First-principles data

| compound | space group | case | theory | remark | result |
|---|---|---|---|---|---|
| MgAl2Si2 | P-3m1 | neutral Mg vacancy, Mg-rich | r2SCAN meta-GGA | - | energy of formation 1.30 eV |
| α-quartz silica | - | substitutional Zr on the Si site paired with substitutional Al on the Si site | r2SCAN meta-GGA | - | ε(0/-1) − E<sub>v</sub> 0.95 eV |
| GdSbBr<sub>6</sub> | C2 | - | r2SCAN+rVV10 | - | site-projected magnetic moment of Gd 6.97 μB |
| La<sub>2</sub>ZnPtO<sub>6</sub> | P2<sub>1</sub>/c | antisite Pt on the La sublattice | r2SCAN with HSE06 band edges | further charges may be stable | zero-phonon line energy E<sub>ZPL</sub> for capture of an electron by the defect with charge +1 1.89 eV; relaxation energy for electron capture in charge state +1 1.20 eV; average phonon energy ⟨ħω⟩ for electron trapping at a defect of charge +1 32 meV; lower bound on the Huang–Rhys factor S for electron capture in charge state +1 37.4; classical barrier for nonradiative electron capture in the +1 charge state 0.10 eV; peak emission energy E<sub>em</sub> for electron capture at charge +1 (if radiative) 0.68 eV |
| Mn<sub>2</sub>Nb<sub>2</sub>O<sub>7</sub> (010) | C2/m | Mn termination above 2 O | r2SCAN+U | - | surface energy γ 0.68 J/m^2 |
| Bi<sub>4</sub>V<sub>2</sub>O<sub>11</sub> | P-1 | substitutional Pb on the Bi site, site 2i at 0.26 0.09 0.35, in the growth that favours it most | r2SCAN with HSE06 band edges | - | formation energy (E<sub>F</sub> = E<sub>g</sub>/2) 1.22 eV |
| Zr<sub>5</sub>ZnSb<sub>3</sub> (10-11) | P6<sub>3</sub>/mcm | Zr termination above Sb | r2SCAN meta-GGA | - | E<sub>vac</sub> − E<sub>F</sub> 3.57 eV |
| ZnSc<sub>2</sub>S<sub>4</sub> | Fd-3m | substitutional vanadium on the Zn site | HSE06 hybrid DFT | - | ε(+1/0) − E<sub>v</sub> 1.43 eV; E<sub>c</sub> − ε(+1/0) 0.14 eV |